| Crystal | System | Theory | Remark | Result |
|---|---|---|---|---|
| OH-terminated m-HfO2(-111) (terminal OH: 2.3 nm⁻², bridging OH: 2.3 nm⁻²) | C atom (in C6H15O3Ti; bonded to 3 H and C; one of 4 alike) of the adsorbed product of the step O-Ti(OiPr)3* + H2O → O-Ti(OH)(OiPr)2* + iPrOH (earlier: Ti(OiPr)4 binds at O-H and loses OiPr as iPrOH), coverage 0.76 per nm² | HSE06 ΔSCF on r2SCAN+rVV10 geometries | not checked against measurements; the product may have lower forms | core-level C 1s binding-energy shift (relative to C bonded to 3 H and C in gaseous Ti(OiPr)4) -0.38 eV |
| α-cristobalite SiO2(101) with 4.9 single silanols per nm² | C atom (in C10H10Y; bonded to H, 2 C and Y; one of 10 alike) of the adsorbed product of the step O-H* + YCp3 → O-Y(C5H5)2* + CpH, coverage 0.61 per nm² | PBEsol ΔSCF on r2SCAN+rVV10 geometries | not checked against measurements; the product may have lower forms | core-level C 1s binding-energy shift (relative to C bonded to H, 2 C and Y in gaseous YCp3) -0.35 eV |